First-principles data

Task: estimate the OFR2 result for Al4 Sr1 Y1 (space group F-43m, no. 216).
Answer: formation energy per atom -0.39 eV atom⁻¹

Task: estimate the r2SCAN+D3(BJ) result for C2 Cu1 P3 (space group Cmcm, no. 63).
Answer: formation energy per atom 0.78 eV atom⁻¹

Q: What does DFT (PBEsol) give for Al1 As1 In2 Sb2 (space group I-4m2, no. 119) ((001) plane strained biaxially by +3%)?
A: The lowest zone-center optical phonon frequency (negative if imaginary) is 45.02 cm⁻¹, the κl,avg (300 K) is 11.42 W/(m·K), the phonon thermal conductivity κph in the plane normal to c at room temperature is 12.83 W/(m·K) and the isotropic average of the lattice thermal conductivity tensor at room temperature in the absence of isotopic disorder is 11.48 W/(m·K).

Task: estimate the hybrid DFT (HSE06) result for Sr3CaMg2Se6 (space group C2).
Answer: computed band gap 3.09 eV

Measurements on CdO (Fm-3m) find a smallest direct gap of 2.22 eV (polycrystal, optical, degenerate n-type, annealed at 800 C, Burstein shifted, photocurrent spectroscopy).
Q: What does hybrid DFT (HSE06) give for CdO (cadmium(II) oxide) (space group P42/mnm, no. 136)?
A: The computed minimum direct band gap is 0.911 eV.

Q: What does DFT (r2SCAN) give for Ge1 Si7 (space group P3m1, no. 156) ((10-10) plane strained biaxially by -1.5%, remaining dimensions unchanged)?
A: The total energy per atom referenced to zero strain is 7.237 meV/atom and the mean in-plane stress (negative in compression) is -3.877 GPa.

Task: estimate the TASK result for La2Al2S (space group C2/m).
Answer: electronic density of states near the Fermi level (within about 0.4 eV) 0.327 states/eV per atom

Task: estimate the hybrid DFT (HSE06) result for Cd3 La2 Zn1 (space group P-6m2, no. 187).
Answer: computed band gap 0.00 eV

Task: estimate the MACE-MPA-0+D3(BJ) (machine-learned potential) result for Ba2In2O5 (space group P21/c) (remark: without LO-TO splitting).
Answer: ω_max(Γ) 770 cm⁻¹

Q: What does hybrid DFT (HSE06) give for Pb4 Se1 Te3 (space group P4/mmm, no. 123)?
A: The computed band gap is 0.77 eV.

Q: What does HSE12 give for Cu1 O2 Sr1 (space group Cmmm, no. 65)?
A: The atomic volume is 13.1 Å^3/atom.

Task: estimate the DFT (PBEsol) result for B6 W2 Y1 (space group P6/mmm, no. 191).
Answer: atomic volume 9.4 Å^3/atom

Task: estimate the r2SCAN+rVV10 result for Ba1 Bi2 S4 (space group R-3m, no. 166).
Answer: formation energy per atom -1.01 eV atom⁻¹

Task: estimate the DFT (PBEsol) result for InAl3P2Sb2 (space group Cm) (+1.5% shear strain between [010] and [001]).
Answer: computed minimum direct band gap 0.649 eV

Task: estimate the DFT (PBEsol) result for Mn3 Mo1 Ru2 (space group P4/mmm, no. 123) (remark: doubtful).
Answer: transverse elastic wave velocity in the polycrystal 3.006 km s⁻¹ and Debye temperature from elastic constants 427.6 K

Task: estimate the DFT (PBEsol) result for Mo3 V4 (space group R-3m, no. 166).
Answer: ρ(300 K) 10.8 uOhm cm

Task: estimate the DFT (PBEsol) result for CSi3Ge4 (space group P3m1).
Answer: formation energy per atom 0.29 eV atom⁻¹

Task: estimate the PET-OMat-S (machine-learned potential) result for Cd3 Hg1 S4 (space group Amm2, no. 38).
Answer: atomic volume 26.3 Å^3/atom

Q: What does BLYP give for Co1 Pt2 Sc3 (space group P4/mmm, no. 123)?
A: The formation energy per atom is -1.04 eV atom⁻¹.

Task: estimate the vdW-DF3-opt2 result for Ba1 C1 F1 O3 Rb1 (space group P-6m2, no. 187) (remark: doubtful: the cell is unstable against strain in DFT).
Answer: Hill shear modulus 14.09 GPa, isotropic Young's modulus in the Voigt–Reuss–Hill (VRH) scheme 37.98 GPa, elastic stiffness constant C11 66.85 GPa, elastic stiffness constant C12 46.02 GPa, elastic stiffness constant C13 15.40 GPa and elastic stiffness constant C33 87.39 GPa

Q: What does PET-OMat-S (machine-learned potential) give for Li1 Mg1 Na1 S2 (space group P3m1, no. 156) (remark: without LO-TO splitting)?
A: The ω_max(Γ) is 394 cm⁻¹.

Q: What does DFT (PBEsol) give for Hf2TaIr (space group P4/mmm) (on the lattice of Hf2TaNi)?
A: The computed band gap is 0.00 eV.

Task: estimate the hybrid DFT (HSE06) result for Ti4InGa (space group C2/m) (remark: without LO-TO splitting).
Answer: ω_max(Γ) 298 cm⁻¹

Experiment gives MgSiO3 (enstatite, Pbca) a band gap of 8.8 eV (300 K, normal-incidence specular reflectance).
Task: estimate the hybrid DFT (HSE06) result for MgSiO3 (magnesium metasilicate) (space group C2/m, no. 12).
Answer: computed minimum direct band gap 6.884 eV